Simulation summary

Calculations on La on Hf's site next to a vacancy of O in monoclinic HfO2 (P21/c) (on the O site with 3 Hf neighbours at a mean 2.08 Å, net spin 0 μB at charge +1 and 1 μB at charge 0) with HISS (remark: such barriers missed their lab check, and real ones can be far lower) yield a classical electron trapping barrier from configuration-coordinate potential energy curves, defect charge +1 before capture of 0.09 eV and an E_b (Marcus), electron capture, q = +1 of 0.08 eV.